At the HSE06 level, the (100) surface of Fe3Co (space group P4/nmm) (7.0 Å film) shows a density of states within about 0.2 eV of the Fermi level of 0.329 states/eV per atom, a spin polarisation near the Fermi level of -36.39 % and a largest spin moment on one atom of 3.358 μB.

At the LDA level, KLiTa2O6 (space group R3, no. 146) shows a mean electron effective mass of 1.07 m_e.

According to vdW-DF-C09, Ag substituting for Ir (next to 4 Ir and 4 Ni) in La2Ir5Ni5 (space group Pmmm) (20% Ag) has a density of states within about 0.4 eV of the Fermi level of 1.053 states/eV per atom.

According to MACE-MPA-0+D3(BJ) (machine-learned potential), a neutral P vacancy (site 2 of 3) in In7NP6 (space group Imm2) (28-atom cell, from the pure elements) has a formation energy of 1.75 eV.

According to WC, a neutral B interstitial defect in RuRhAl12 (space group Amm2, no. 38) (cell size N_atoms = 28) has a density of states within about 0.4 eV of the Fermi level of 0.319 states/eV per atom.

According to r2SCAN, S substituting for N in Ba3NiN2O (space group P4/mmm, no. 123) (site fraction 1/8) has a largest spin moment on one atom of 1.088 μB.

According to PBEsol, the (010) face of In3Ga2P2As3 (space group Cm, no. 8) (4.1 Å thick layer) has a computed band gap of 1.60 eV.

According to N12, La2Ir2RuNi (space group C2/m) has a volume of 18.0 Å³/atom.

According to HSE12s, the (010) surface of WVO4 (space group Pmn21) (9.4 Å film) (remark: doubtful: the k-mesh, or the interpolation on it, may be too coarse) has a net magnetic moment of 0.29 μB/atom.

At the HSE06 level, Nb substituting for Ti in Tl3TiOF5 (space group P1, no. 1) (site fraction 1/4) shows a substitution energy of 2.11 eV.

At the r2SCAN level, the (110) surface of Co4Pt5Ni (space group P4/mmm) (7.5 Å film) shows a surface energy of 2.18 J/m2.

According to BEEF-vdW, the (11-20) face of NiAgAl3 (space group R3m, no. 160) (8.5 Å thick layer) has a density of states within about 0.2 eV of the Fermi level of 0.496 states/eV per atom.

According to r2SCAN, Zn substituting for Pd (next to 2 Mg, 4 Mn and 6 Pd) in MgMn2Pd5 (space group C2/m, no. 12) (site fraction 1/20) has a density of states within about 0.4 eV of the Fermi level of 0.359 states/eV per atom, a spin polarisation near the Fermi level of 0.93 %, a net spin moment of the cell of 0.206 μB and a largest spin moment on one atom of 4.206 μB.

According to r2SCAN, Pb substituting for Tl (site 2 of 2) in AuTlSb (space group Pna21, no. 33) (site fraction 1/8) has a substitution energy of 0.28 eV.

According to r2SCAN, a neutral H interstitial defect in MgAu6Ag (space group P-6m2, no. 187) (cell size N_atoms = 24) has a largest shift of a host atom of 0.147 Å.

According to r²SCAN+rVV10, a neutral Ga-on-Zn antisite defect (next to 4 Mg and 8 Pd) in MgPd4Zn2Ga (space group P4/mmm, no. 123) (32-atom simulation cell, with respect to the elemental phases) has a formation energy of -0.08 eV.

At the PBEsol level, the (010) face of La5PAs4 (space group Immm, no. 71) (12.2 Å thick layer) shows a density of states within about 0.2 eV of the Fermi level of 0.056 states/eV per atom.

At the rVV10 level, an isolated sheet of SnI2O6F2 (space group P21, no. 4) (1 ML) shows an ionization energy of 7.54 eV.

According to r²SCAN+SOC, the (110) face of YAlSi (space group I41md, no. 109) (4.3 Å thick layer) (remark: doubtful: it includes the strain energy of another functional's geometry) has a surface energy of 1.21 J/m2.

According to MEAM (force field), MnCo3 (space group R-3m, no. 166) (remark: without LO-TO splitting) has a highest zone-center phonon frequency of 257 cm-1.

At the MS0 level, a neutral Sn-on-La antisite defect (6-fold site) in La5Ga2Sn (space group I4/mcm, no. 140) (cell size N_atoms = 32) shows a density of states within about 0.4 eV of the Fermi level of 0.873 states/eV per atom.

According to PBEsol, a neutral In-on-Mn antisite defect (next to 4 Co and 4 Mn) in Mn2CoIn (space group F-43m, no. 216) (cell size N_atoms = 32) (remark: doubtful) has a density of states within about 0.4 eV of the Fermi level of 0.831 states/eV per atom, a spin polarisation near the Fermi level of 19.08 %, a net spin moment of the cell of 11.03 μB and a largest spin moment on one atom of 3.098 μB.

According to vdW-DF-cx, Mn4BrClI10 (space group Imm2, no. 44) has a net magnetic moment of 1.00 μB/atom.

According to HSE06, Cl substituting for S in Li2BaSiSSe3 (space group Cm, no. 8) (site fraction 1/8) has a lattice constant a of 8.363 Å, a lattice constant b of 9.737 Å, a lattice constant c of 6.371 Å and a change in volume per atom of 0.714 %.